Calculated properties

- monoclinic W7Nb (C2/m): GGA-PBE average Nb-site bond length (8 nearest neighbors) 2.772 Å
- monoclinic Hf2NbGeO8 (C2/m): GGA-PBEsol average Nb-site bond length (8 nearest neighbors) 2.118 Å
- Nb4SeTe7 (Pm): PBE+D3(BJ) average Nb-site bond length (8 nearest neighbors) 2.854 Å